Task: estimate the r²SCAN result for BeCd₂ZnTe₄ (space group No. 160) (under biaxial strain of +3% in the (0001) plane, other dimensions fixed) (remark: without LO-TO splitting).
Answer: highest phonon wavenumber at q = 0 (without LO–TO splitting) 448 cm^-1

Task: estimate the HSE12+SOC result for Y₂NBi (space group No. 129) (-1% (110) biaxial strain).
Answer: volume 23 A^3/atom

Task: estimate the PET-OMAD-S (machine-learned potential) result for SnSi₅ (space group No. 119) (+3% [001] uniaxial strain).
Answer: strain energy 4.789 meV/atom and tension-positive uniaxial stress 2.438 GPa

Q: What does r²SCAN-L give for Ba₃Lu₂Se₆ (space group No. 139)?
A: The formation energy from the elements is -2.1 eV atom⁻¹.